First-principles data

Crystal & Case & Method & Remark & Result \\
\hline
OH⁻ attack on cluster-modeled low-k organosilicate (Si(OH)$_2$F-CH$_3$) in water with Si-C bond rupture & 3 further explicit waters, etchant at 1 mol/L, associative path & ωB97M-V/SMD//B3LYP-D4 & this method missed its lab check; the change with temperature is unreliable & Δ‡G at 80 °C (greatest increase from the reactants or any preceding local minimum) 136.2 kJ mol⁻¹; per-bond log10 TST rate (rate in s⁻¹) for 1 M etchant at T = 80 °C -7.3 \\
Si-Ge bond-breaking step in wet etching of SiGe (modeled by the Si(GeH$_3$)F$_2$-GeH$_3$ cluster) by liquid water & 3 further explicit waters, in pure water, associative path & ωB97M-V/SMD//B3LYP-D4 & this method missed its lab check; the change with temperature is unreliable; ωB97M-V's barriers for Ge and SiGe are far above those from measured etch rates & Δ‡G at 80 °C (greatest increase from the reactants or any preceding local minimum) 71.0 kJ mol⁻¹; log10 of the Eyring rate constant per bond (s⁻¹) in pure water at 80 °C 2.4; Δ‡G at 160 °C (greatest increase from the reactants or any preceding local minimum) 84.1 kJ mol⁻¹; log10 of the Eyring rate constant per bond (s⁻¹) in pure water at 160 °C 2.8 \\
aqueous oxidation of the Si-H bond of Si(OSiH3)3-H (a cluster model of silicon's native oxide) by HO2⁻ & 3 further explicit waters, etchant at 1 mol/L, multistep oxidation & ωB97M-V/SMD//B3LYP-D4 & this method missed its lab check; the change with temperature is unreliable; probably too high, as this functional overestimates saddles with a long O-O bond & Δ‡G at 80 °C (greatest increase from the reactants or any preceding local minimum) 76.2 kJ mol⁻¹; per-bond log10 TST rate (rate in s⁻¹) for 1 M etchant at T = 80 °C 1.6 \\
the aqueous cleavage of the Si-Si bond of Si(OH)3-SiH3 (a cluster model of silicon) by HF with H3O⁺ & 3 further explicit waters, etchant at 1 mol/L, its parts already together, associative path & ωB97M-V/SMD//B3LYP-D4 & this method missed its lab check; the change with temperature is unreliable & Δ‡G at 80 °C (greatest increase from the reactants or any preceding local minimum) 104.9 kJ mol⁻¹; log10 of the per-bond transition state theory rate in s⁻¹ at 80 °C with 1 M preformed etchant complex -2.6 \\
oxidative reaction of the HO$_2$⁻ ion with the Ge–Ge linkage of Ge(OH)$_3$–GeH$_3$ (a molecular model of germanium) in aqueous medium & 3 further explicit waters, etchant at 1 mol/L, multistep oxidation & ωB97M-V/SMD//B3LYP-D4 & this method missed its lab check; the change with temperature is unreliable; probably too high, as this functional overestimates saddles with a long O-O bond; ωB97M-V's barriers for Ge and SiGe are far above those from measured etch rates & Δ‡G at 80 °C (greatest increase from the reactants or any preceding local minimum) 85.2 kJ mol⁻¹; per-bond log10 TST rate (rate in s⁻¹) for 1 M etchant at T = 80 °C 0.3 \\
Si–O scission by HF$_2$⁻(aq) in Si(OH)$_3$-OPO(OH)$_2$ (PSG cluster model) & 3 further explicit waters, etchant at 1 mol/L, associative path & ωB97M-V/SMD//B3LYP-D4 & this method missed its lab check; the change with temperature is unreliable & Δ‡G at 80 °C (greatest increase from the reactants or any preceding local minimum) 26.4 kJ mol⁻¹; per-bond log10 TST rate (rate in s⁻¹) for 1 M etchant at T = 80 °C 9.0 \\
Si wet-etch reaction in which two HF molecules cleave the Si-Si bond of the model cluster Si(SiH$_3$)$_2$(OH)-SiH$_3$ in water & 3 further explicit waters, etchant at 1 mol/L, its parts already together, associative path & ωB97M-V/SMD//B3LYP-D4 & this method missed its lab check; the change with temperature is unreliable & Δ‡G at 80 °C (greatest increase from the reactants or any preceding local minimum) 114.8 kJ mol⁻¹; log10 of the per-bond transition state theory rate in s⁻¹ at 80 °C with 1 M preformed etchant complex -4.1 \\
Ge-Ge scission by H2O(l) (Ge model cluster: GeH$_2$F-GeH$_3$) & 3 further explicit waters, in pure water, associative path & ωB97M-V/SMD//B3LYP-D4 & this method missed its lab check; the change with temperature is unreliable; ωB97M-V's barriers for Ge and SiGe are far above those from measured etch rates & Δ‡G at 80 °C (greatest increase from the reactants or any preceding local minimum) 158.7 kJ mol⁻¹; log10 of the Eyring rate constant per bond (s⁻¹) in pure water at 80 °C -10.6; Δ‡G at 160 °C (greatest increase from the reactants or any preceding local minimum) 171.8 kJ mol⁻¹; log10 of the Eyring rate constant per bond (s⁻¹) in pure water at 160 °C -7.8 \\
Ge-Sn bond-breaking step in wet etching of GeSn (modeled by the GeH$_3$-SnH$_3$ cluster) by liquid water & 3 further explicit waters, in pure water, direct path with no adduct & ωB97M-V/SMD//B3LYP-D4 & this method missed its lab check; the change with temperature is unreliable & Δ‡G at 80 °C (greatest increase from the reactants or any preceding local minimum) 147.8 kJ mol⁻¹; log10 of the Eyring rate constant per bond (s⁻¹) in pure water at 80 °C -9.0; Δ‡G at 160 °C (greatest increase from the reactants or any preceding local minimum) 158.3 kJ mol⁻¹; log10 of the Eyring rate constant per bond (s⁻¹) in pure water at 160 °C -6.1 \\
aqueous cleavage of the Si-O bond of SiF2-O in the ring SiF2O(SiH2O)2 (a cluster model of strained SiO2) by acid hydrolysis with H3O⁺ & 3 further explicit waters, etchant at 1 mol/L, associative path & ωB97M-V/SMD//B3LYP-D4 & this method missed its lab check; the change with temperature is unreliable; probably too high, as the hydronium must stay beside the bond & Δ‡G at 80 °C (greatest increase from the reactants or any preceding local minimum) 88.8 kJ mol⁻¹; per-bond log10 TST rate (rate in s⁻¹) for 1 M etchant at T = 80 °C -0.3; Δ‡G at 160 °C (greatest increase from the reactants or any preceding local minimum) 103.6 kJ mol⁻¹; per-bond log10 TST rate (rate in s⁻¹) for 1 M etchant at T = 160 °C 0.5 \\
Y–O bond cleavage in YCl$_2$(H$_2$O)-OY(OH)$_2$(H$_2$O) (a cluster model of Y$_2$O$_3$) by OH⁻ in aqueous solution & 3 further explicit waters, etchant at 1 mol/L, hydrolysis & ωB97M-V/SMD//B3LYP-D4 & this method missed its lab check; the change with temperature is unreliable; rough, as its top isn't a saddle; the metal has fewer neighbors than in many solids, so may react far more easily than its film; the metal may hold too few waters; ωB97M-V's barriers on metals are below measured ones; forms with a further bridge, which can be much lower, were left out & Δ‡G at 80 °C (greatest increase from the reactants or any preceding local minimum) 57.5 kJ mol⁻¹; per-bond log10 TST rate (rate in s⁻¹) for 1 M etchant at T = 80 °C 4.4 \\
hydrolytic cleavage of the Si–N bond in water, aided by H$_3$PO$_4$, at a Si(NH$_2$)-NH vertex of the otherwise H-capped Si$_4$(NH)$_6$ cage used to model silicon nitride & 3 further explicit waters, etchant at 1 mol/L, associative path & ωB97M-V/SMD//B3LYP-D4 & this method missed its lab check; the change with temperature is unreliable; ωB97M-V's Si-N barriers are far below those from measured etch rates & Δ‡G at 80 °C (greatest increase from the reactants or any preceding local minimum) 22.4 kJ mol⁻¹; per-bond log10 TST rate (rate in s⁻¹) for 1 M etchant at T = 80 °C 9.6; Δ‡G at 160 °C (greatest increase from the reactants or any preceding local minimum) 39.3 kJ mol⁻¹; per-bond log10 TST rate (rate in s⁻¹) for 1 M etchant at T = 160 °C 8.2 \\
the aqueous cleavage of the Ta-N bond of TaO(OH)2-NHTaO(OH)2 (a cluster model of the oxidised surface of a nitride of Ta) by HF & 3 further explicit waters, etchant at 1 mol/L, a path on which the metal first binds the new group & ωB97M-V/SMD//B3LYP-D4 & this method missed its lab check; the change with temperature is unreliable; B3LYP-D4 and ωB97M-V disagree, so the saddle may be misplaced; a lower path may exist; the metal has fewer neighbors than in many solids, so may react far more easily than its film; the metal may hold too few waters; ωB97M-V's barriers on metals are below measured ones; forms with a further bridge, which can be much lower, were left out & Δ‡G at 80 °C (greatest increase from the reactants or any preceding local minimum) 144.2 kJ mol⁻¹; per-bond log10 TST rate (rate in s⁻¹) for 1 M etchant at T = 80 °C -8.5 \\
the aqueous cleavage of the Si-O bond of SiF3-OSi(OH)2F (a cluster model of SiO2) by water (helped by H3PO4) & 3 further explicit waters, etchant at 1 mol/L, associative path & ωB97M-V/SMD//B3LYP-D4 & this method missed its lab check; the change with temperature is unreliable; rough, as its top isn't a saddle & Δ‡G at 80 °C (greatest increase from the reactants or any preceding local minimum) 50.8 kJ mol⁻¹; per-bond log10 TST rate (rate in s⁻¹) for 1 M etchant at T = 80 °C 5.4; Δ‡G at 160 °C (greatest increase from the reactants or any preceding local minimum) 68.5 kJ mol⁻¹; per-bond log10 TST rate (rate in s⁻¹) for 1 M etchant at T = 160 °C 4.7 \\
Si(OH)$_3$–OSiH$_3$ + H$_3$O⁺(aq) (Si–O acid hydrolysis, SiO$_2$ cluster model) & 2 further explicit waters, etchant at 1 mol/L, associative path & ωB97M-V/SMD//B3LYP-D4 & this method missed its lab check; the change with temperature is unreliable; probably too high, as the hydronium must stay beside the bond & Δ‡G at 80 °C (greatest increase from the reactants or any preceding local minimum) 89.5 kJ mol⁻¹; per-bond log10 TST rate (rate in s⁻¹) for 1 M etchant at T = 80 °C -0.4; Δ‡G at 160 °C (greatest increase from the reactants or any preceding local minimum) 103.6 kJ mol⁻¹; per-bond log10 TST rate (rate in s⁻¹) for 1 M etchant at T = 160 °C 0.5 \\
rupture of the silicon–oxygen bond of the low-k organosilicate model compound Si(OSiH$_3$)$_2$(CH$_3$)-OSiH$_3$ by HCl in an aqueous medium & 3 further explicit waters, etchant at 1 mol/L, its parts already together, direct path with no adduct & ωB97M-V/SMD//B3LYP-D4 & this method missed its lab check; the change with temperature is unreliable & Δ‡G at 80 °C (greatest increase from the reactants or any preceding local minimum) 97.4 kJ mol⁻¹; log10 of the per-bond transition state theory rate in s⁻¹ at 80 °C with 1 M preformed etchant complex -1.5 \\
reaction in water in which H$_2$O$_2$, acting with the H$_3$O⁺ cation, oxidizes the Ga–P bond of Ga(OH)$_2$(H$_2$O)-PH$_2$ (a molecular model of GaP) & 3 further explicit waters, etchant at 1 mol/L, its parts already together, multistep oxidation & ωB97M-V/SMD//B3LYP-D4 & this method missed its lab check; the change with temperature is unreliable; probably too high, as this functional overestimates saddles with a long O-O bond; the metal has fewer neighbors than in many solids, so may react far more easily than its film; the metal may hold too few waters; ωB97M-V's barriers on metals are below measured ones & Δ‡G at 80 °C (greatest increase from the reactants or any preceding local minimum) 108.6 kJ mol⁻¹; log10 of the per-bond transition state theory rate in s⁻¹ at 80 °C with 1 M preformed etchant complex -3.2 \\
the aqueous cleavage of the Hf-O bond of HfF3-OSi(OH)3 (a cluster model of a silicate of Hf) by HF & 3 further explicit waters, etchant at 1 mol/L, a path on which the metal first binds the new group & ωB97M-V/SMD//B3LYP-D4 & this method missed its lab check; the change with temperature is unreliable; the metal has fewer neighbors than in many solids, so may react far more easily than its film; the metal may hold too few waters; ωB97M-V's barriers on metals are below measured ones; forms with a further bridge, which can be much lower, were left out & Δ‡G at 80 °C (greatest increase from the reactants or any preceding local minimum) 36.0 kJ mol⁻¹; per-bond log10 TST rate (rate in s⁻¹) for 1 M etchant at T = 80 °C 7.5 \\
H$_3$PO$_4$ attack on an Al(OH)$_2$(H$_2$O)-OAl(OH)$_2$(H$_2$O) cluster representing Al$_2$O$_3$ with Al–O bond rupture in aqueous medium & 3 further explicit waters, etchant at 1 mol/L, a path on which the metal first binds the new group & ωB97M-V/SMD//B3LYP-D4 & this method missed its lab check; the change with temperature is unreliable; the metal has fewer neighbors than in many solids, so may react far more easily than its film; the metal may hold too few waters; ωB97M-V's barriers on metals are below measured ones; forms with a further bridge, which can be much lower, were left out & Δ‡G at 80 °C (greatest increase from the reactants or any preceding local minimum) 52.1 kJ mol⁻¹; per-bond log10 TST rate (rate in s⁻¹) for 1 M etchant at T = 80 °C 5.2; Δ‡G at 160 °C (greatest increase from the reactants or any preceding local minimum) 52.7 kJ mol⁻¹; per-bond log10 TST rate (rate in s⁻¹) for 1 M etchant at T = 160 °C 6.6 \\
aqueous cleavage of the Si-O bond of Si(OH)2-O in the ring Si(OH)2O(SiH2O)3 (a cluster model of SiO2) by HF with H3O⁺ & 3 further explicit waters, etchant at 1 mol/L, its parts already together, associative path & ωB97M-V/SMD//B3LYP-D4 & this method missed its lab check; the change with temperature is unreliable & Δ‡G at 80 °C (greatest increase from the reactants or any preceding local minimum) 70.8 kJ mol⁻¹; log10 of the per-bond transition state theory rate in s⁻¹ at 80 °C with 1 M preformed etchant complex 2.4 \\
aqueous cleavage of the Si-O bond of Si(CH3)(OH)2-OSiH3 (a cluster model of a low-k organosilicate) by water (helped by F⁻) & 3 further explicit waters, etchant at 1 mol/L, associative path & ωB97M-V/SMD//B3LYP-D4 & this method missed its lab check; the change with temperature is unreliable; a lower path may exist & Δ‡G at 80 °C (greatest increase from the reactants or any preceding local minimum) 113.0 kJ mol⁻¹; per-bond log10 TST rate (rate in s⁻¹) for 1 M etchant at T = 80 °C -3.8 \\
Si(OSiH$_3$)$_2$(OH)-OSiH$_3$ + HF$_2$⁻ + NH$_4$⁺ reaction (aqueous, Si-O cleavage, SiO$_2$ cluster model) & 3 further explicit waters, etchant at 1 mol/L, its parts already together, associative path & ωB97M-V/SMD//B3LYP-D4 & this method missed its lab check; the change with temperature is unreliable & Δ‡G at 80 °C (greatest increase from the reactants or any preceding local minimum) 68.3 kJ mol⁻¹; log10 of the per-bond transition state theory rate in s⁻¹ at 80 °C with 1 M preformed etchant complex 2.8 \\
breaking of the B–O bond in the [B(OH)F$_2$-OSiH$_3$]⁻ cluster model of borosilicate glass by aqueous OH⁻ & 3 further explicit waters, etchant at 1 mol/L, dissociative path & ωB97M-V/SMD//B3LYP-D4 & this method missed its lab check; the change with temperature is unreliable; continuum solvation is poor at so high a charge & Δ‡G at 80 °C (greatest increase from the reactants or any preceding local minimum) 103.0 kJ mol⁻¹; per-bond log10 TST rate (rate in s⁻¹) for 1 M etchant at T = 80 °C -2.4 \\
rupture of the silicon–carbon bond of the low-k organosilicate model compound Si(OH)$_2$F-CH$_3$ by HF in an aqueous medium & 3 further explicit waters, etchant at 1 mol/L, associative path & ωB97M-V/SMD//B3LYP-D4 & this method missed its lab check; the change with temperature is unreliable & Δ‡G at 80 °C (greatest increase from the reactants or any preceding local minimum) 160.3 kJ mol⁻¹; per-bond log10 TST rate (rate in s⁻¹) for 1 M etchant at T = 80 °C -10.8 \\
Si(GeH$_3$)(SiH$_3$)(OH)-H + H$_2$O$_2$ reaction (aqueous Si-H oxidation, cluster model of SiGe) & 3 further explicit waters, etchant at 1 mol/L, multistep oxidation & ωB97M-V/SMD//B3LYP-D4 & this method missed its lab check; the change with temperature is unreliable & Δ‡G at 80 °C (greatest increase from the reactants or any preceding local minimum) 138.5 kJ mol⁻¹; per-bond log10 TST rate (rate in s⁻¹) for 1 M etchant at T = 80 °C -7.6 \\
aqueous-phase scission of the Si-C linkage by F⁻ in the SiF$_3$-CH$_3$ cluster representing a low-κ organosilicate dielectric & 1 further explicit water, etchant at 1 mol/L, associative path & ωB97M-V/SMD//B3LYP-D4 & this method missed its lab check; the change with temperature is unreliable; with so few waters the separated reactants lie too high, so the etchant seems too reactive & Δ‡G at 80 °C (greatest increase from the reactants or any preceding local minimum) 133.1 kJ mol⁻¹; per-bond log10 TST rate (rate in s⁻¹) for 1 M etchant at T = 80 °C -6.8 \\
oxidation by aqueous H$_2$O$_2$ of the Si–Si bond in silicon modeled as a SiH$_2$(OH)–SiH(SiH$_3$)$_2$ cluster & 3 further explicit waters, etchant at 1 mol/L, multistep oxidation & ωB97M-V/SMD//B3LYP-D4 & this method missed its lab check; the change with temperature is unreliable & Δ‡G at 80 °C (greatest increase from the reactants or any preceding local minimum) 102.0 kJ mol⁻¹; per-bond log10 TST rate (rate in s⁻¹) for 1 M etchant at T = 80 °C -2.2 \\
aqueous cleavage of the Si-O bond of Si(OH)2-O in the ring Si(OH)2O(SiH2O)3 (a cluster model of SiO2) by water (helped by H3PO4) & 3 further explicit waters, etchant at 1 mol/L, associative path & ωB97M-V/SMD//B3LYP-D4 & this method missed its lab check; the change with temperature is unreliable & Δ‡G at 80 °C (greatest increase from the reactants or any preceding local minimum) 107.6 kJ mol⁻¹; per-bond log10 TST rate (rate in s⁻¹) for 1 M etchant at T = 80 °C -3.1; Δ‡G at 160 °C (greatest increase from the reactants or any preceding local minimum) 127.6 kJ mol⁻¹; per-bond log10 TST rate (rate in s⁻¹) for 1 M etchant at T = 160 °C -2.4 \\
breaking of the Si-N bond in a cluster model of SiCN, Si(OH)$_3$-NHCH$_3$, by HF with H$_3$O⁺ participation in the aqueous phase & 3 further explicit waters, etchant at 1 mol/L, its parts already together, associative path & ωB97M-V/SMD//B3LYP-D4 & this method missed its lab check; the change with temperature is unreliable; ωB97M-V's Si-N barriers are far below those from measured etch rates & Δ‡G at 80 °C (greatest increase from the reactants or any preceding local minimum) 35.8 kJ mol⁻¹; log10 of the per-bond transition state theory rate in s⁻¹ at 80 °C with 1 M preformed etchant complex 7.6 \\
Si-Si scission by H2O(l) (Si model cluster: SiH$_2$(OH)-SiH$_3$) & 3 further explicit waters, in pure water, direct path with no adduct & ωB97M-V/SMD//B3LYP-D4 & this method missed its lab check; the change with temperature is unreliable & Δ‡G at 80 °C (greatest increase from the reactants or any preceding local minimum) 109.9 kJ mol⁻¹; log10 of the Eyring rate constant per bond (s⁻¹) in pure water at 80 °C -3.4; Δ‡G at 160 °C (greatest increase from the reactants or any preceding local minimum) 122.0 kJ mol⁻¹; log10 of the Eyring rate constant per bond (s⁻¹) in pure water at 160 °C -1.8 \\
acid hydrolysis of the Si–N bond in the silicon nitride cluster model Si(NHSiH$_3$)(OH)$_2$-NHSiH$_3$ by H$_3$O⁺ in aqueous solution & 3 further explicit waters, etchant at 1 mol/L, associative path & ωB97M-V/SMD//B3LYP-D4 & this method missed its lab check; the change with temperature is unreliable; ωB97M-V's Si-N barriers are far below those from measured etch rates & Δ‡G at 80 °C (greatest increase from the reactants or any preceding local minimum) 59.7 kJ mol⁻¹; per-bond log10 TST rate (rate in s⁻¹) for 1 M etchant at T = 80 °C 4.0; Δ‡G at 160 °C (greatest increase from the reactants or any preceding local minimum) 78.9 kJ mol⁻¹; per-bond log10 TST rate (rate in s⁻¹) for 1 M etchant at T = 160 °C 3.4 \\
Si–Si scission by HF$_2$⁻(aq) at SiH-Si in a Si(111) cluster model (corner site, H-terminated Si10 cage) & 3 further explicit waters, etchant at 1 mol/L, associative path & ωB97M-V/SMD//B3LYP-D4 & this method missed its lab check; the change with temperature is unreliable; a lower path may exist & Δ‡G at 80 °C (greatest increase from the reactants or any preceding local minimum) 121.5 kJ mol⁻¹; per-bond log10 TST rate (rate in s⁻¹) for 1 M etchant at T = 80 °C -5.1 \\